- Ba4AgAuO6 in Cmcm, P substituting for O (site 3 of 3), 1 in 12: HSE06 hybrid DFT (remark: doubtful: it includes the strain energy of another functional's geometry) energy of substitution 4.3 eV
- TeI$_4$ in P$\bar{1}$, Se on the I site (1-fold site), sublattice concentration 1/24: SOGGA (remark: doubtful: it includes the strain energy of another functional's geometry) energy of substitution 1.7 eV
- Ga$_2$Te$_5$ in I4/m, Sn on the Te site (4-fold site), sublattice concentration 1/20: WC (remark: doubtful: it includes the strain energy of another functional's geometry) energy of substitution -0.2 eV
- Ag$_3$CuF$_8$ in R$\bar{3}$m, Cd on the Cu site, sublattice concentration 1/4: r²SCAN+rVV10 energy of substitution -1.1 eV
- L12 TiRh$_3$, Au on the Rh site, sublattice concentration 1/24: HSE06 hybrid DFT energy of substitution 0.4 eV
- PoSbI in C2/m, Sn on the Sb site, sublattice concentration 1/12: HSE06+D3(BJ) energy of substitution 0.1 eV
- BaPd$_2$P in I4$_1$/amd, Ag on the Pd site, sublattice concentration 1/16: r2SCAN meta-GGA energy of substitution 0.8 eV
- La$_2$Ti$_2$SiO$_9$ in C2/m, Mn on the Ti site (site 1 of 2), sublattice concentration 1/4: DFT (PBEsol) energy of substitution 4.0 eV
- Y2TeSe in R3m, Br substituting for Se, 1 in 7: DFT-LDA (remark: doubtful: it includes the strain energy of another functional's geometry) energy of substitution 1.6 eV
- Mg$_4$IrRhSn$_2$ in P$\bar{6}$m2, Co on the Rh site, sublattice concentration 1/4: BLYP (remark: doubtful: it includes the strain energy of another functional's geometry) energy of substitution 1.3 eV
- MgCd$_5$Te$_6$ in P2, Bi on the Cd site (site 3 of 3), sublattice concentration 1/10: MACE-MPA-0 (machine-learned potential) energy of substitution 1.6 eV
- LaGaAl in P6$_3$/mmc, Ge on the Al site, sublattice concentration 1/8: HSE06 hybrid DFT energy of substitution -0.7 eV
- In2Ge2O7 in Fd-3m, Re substituting for In, 1 in 8: SevenNet-l3i5+D3(BJ) (machine-learned potential) energy of substitution 4.0 eV
- BiO$_2$ in C2/c, Zr on the Bi site (6-fold site), sublattice concentration 1/12: DFT (PBEsol) (remark: doubtful: it relaxed to a cell whose proportions differ from the given one's by over 8%) energy of substitution -6.0 eV
- 2H-NbS2 in P63/mmc, Ge substituting for S, 1 in 16: r²SCAN+rVV10 energy of substitution 2.3 eV
- BaTa$_4$O$_6$ in P4/mmm, K on the Ba site, sublattice concentration 1/4: vdW-DF2 (remark: doubtful: it includes the strain energy of another functional's geometry) energy of substitution 1.3 eV